Simulation summary

formula & space group & case & method & result \\
\hline
Ti2Pt3S3Se7 & P3m1 & at 1 GPa & rev-vdW-DF2 & volume per atom 20.1 Å³ per atom \\
Ir4CoAl5 & P4/mmm & -1.2% biaxial strain in the (001) plane & DFT (PBEsol) & R(589 nm) 46.97 %; real part of the complex refractive index at 589 nm 2.980; extinction coefficient k at 589 nm 2.576; real part of the complex refractive index at 193 nm 2.499; extinction coefficient k at 193 nm 1.500 \\